{"formula": "orthorhombic Ba2NbO3N", "sg": "Cmcm, #63", "xc": "DFT-r2SCAN", "volume per atom [Å³/atom]": 16.3}
{"formula": "tetragonal thulium orthovanadate", "sg": "I4_1/amd, #141", "case": "electrons as charge carriers", "xc": "DFT-HSE06", "thermopower at room temperature for a doping level of 1e+18 cm⁻³ [uV/K]": -510, "thermopower at room temperature for a doping level of 1e+19 cm⁻³ [uV/K]": -314, "thermopower at room temperature for a doping level of 1e+20 cm⁻³ [uV/K]": -136, "thermopower at room temperature for a doping level of 1e+21 cm⁻³ [uV/K]": -36}
{"formula": "orthorhombic ScIrSi", "sg": "Pnma, #62", "case": "hole-type charge carriers", "xc": "HSE06 + spin-orbit coupling", "thermopower at room temperature for a doping level of 1e+18 cm⁻³ [uV/K]": 11, "thermopower at room temperature for a doping level of 1e+19 cm⁻³ [uV/K]": 12, "thermopower at room temperature for a doping level of 1e+20 cm⁻³ [uV/K]": 16, "thermopower at room temperature for a doping level of 1e+21 cm⁻³ [uV/K]": 27}
{"formula": "Sm2O2Te", "sg": "I4/mmm", "case": "at 300 K", "xc": "DFT-r2SCAN", "median mean free path of heat carriers [nm]": 9.9, "median vg of heat-carrying phonons [km s⁻¹]": 2.4, "τ_median of heat-conducting phonons [ps]": 5.3}